Within r2SCAN+rVV10, orthorhombic Pca2_1 ZrO2 with La and Ga on 3.12% and 3.12% of the cation sites and compensating V_O on 1.56% of the O sites (σ = 0, Zr30LaGaO63 SQS (one configuration), monodomain, direction 1 = longest axis, direction 3 = +P defined from the fluorite structure) is found to have a clamped-ion piezoelectric coefficient e33 of 0.57 C/m², an e33 − e33^(0), with e33^(0) the clamped-ion term of -2.39 C/m² and a clamped-ion elastic stiffness constant c33 of 404 GPa. a freestanding (110)-oriented tetragonal ZrO2 (P42/nmc) thin film with a thickness of 6 cation layers (3.6 × 3.6 × 5.2 Å cell setting, surface peroxide formed by adding 1 O per face per 26 Å² cell) was studied in r2SCAN+rVV10 (remark: the same calculation in HSE06 missed its lab check; it may have no barrier to the lower form; only metastable; the k-mesh can miss a band edge), where its ionization energy from the bulk VBM averaged over both surfaces equals 8.09 eV. Within HSE06-D3//r2SCAN+rVV10, ZrCl4 adsorbate on monoclinic HfO2(001) bearing 7.6 bridging F per nm² from fluorination (not dissociated, surface concentration 0.95E14 cm-2) (remark: not checked against measurements; one of several forms of this termination; the surface is metastable, as it has a lower form) is found to have an adsorption energy (negative if bound) of -2.68 eV. the formation of the C2H4⁺/ZrCl4⁻ ion pair in electron collisions with free ZrCl4(C2H4) molecules was studied in r2SCAN-D4//ωB97X-D3(BJ) (remark: not checked against measurements), where its thermodynamic energy threshold E_thr at 0 K equals 8.84 eV. Within r2SCAN on r2SCAN+rVV10 geometries, a C atom (in C6H15InN; bonded to 2 H, N and C) of reacted (3-dimethylaminopropyl)dimethylindium (split into C6H15InN (on O) and CH3 (on In)) on bare a-InGaZnO4 (coverage = 0.86/nm2) (remark: one small patch, and a learned potential made the glass; other products may be lower) is found to have a net Bader charge of the carbon atom in the ground state of 0.32 e, a QTAIM charge of C in the presence of the core hole, including the hole's charge of -0.77 e and a gain in QTAIM electron population of the adsorbate due to the core hole (exaggerates the charge transfer) of 0.10. Within rev-vdW-DF2//r2SCAN+rVV10, bis(cyclopentadienyl)ruthenium adsorbed on a full inhibitor layer of acetic acid (bound by AcOH → C2H3O2* + ½ H2; 5.6 per nm²) on bare TiN(100) slab (slab cell with a surface area of 1.78 nm²) (remark: not checked against measurements) is found to have an energy of molecular adsorption, with negative values meaning bound of -0.41 eV. The reaction Ru(EtCp)(dmpd) → C14H19Ru* + H* (by C-H scission; Ru(EtCp)(dmpd) = (2,4-dimethylpentadienyl)(ethylcyclopentadienyl)ruthenium) at a full inhibitor layer of acetylacetone (enol) (bound by Hacac → C5H7O2* + ½ H2; 2.5 per nm²), less one molecule per cell, on clean (0001) surface of ruthenium (1.57 nm² slab cell, gas phase at 10 Pa) was studied in transition-state theory on optB88-vdW//r2SCAN+rVV10 (remark: not checked against measurements; with estimated vibrations), where its Arrhenius activation energy referenced to the adsorbed state at 250 °C equals 0.54 eV, its log10 of the surface reaction rate constant relative to the adsorbed state, k in s⁻¹, T = 250 °C equals 8.8, its log kb (base 10, backward reaction, s⁻¹) at 250 °C equals 6.4 and its log10 of the reaction probability at 250 °C equals -0.2. the gas-phase dissociative electron attachment e⁻ + Nb(NtBu)(NEt2) → Nb(NEt2)⁻ + NtBu was studied in B2GP-PLYP-D3(BJ)//ωB97X-D3(BJ) (remark: not checked against measurements; a ground state's spin is unsure; spin-contaminated), where its thermodynamic energy threshold E_thr at 0 K equals 5.02 eV.